Computed values

Crystal  Space group  System  Functional  Remark  Calculated band gap [eV]
BaFe2Se4  I4/m, #87  -  sX-LDA  not the ground state; doubtful  0.0
F2O3Te2  P-1, #2  -  rev-vdW-DF2  -  3.2
PdSr2  -  (001) slab, thickness of about 10 Å, with substitution of the outermost Sr by Ca  hybrid DFT (HSE06)  -  0.0
GeMgNa4Se6Si  P1, #1  -  M05  -  4.3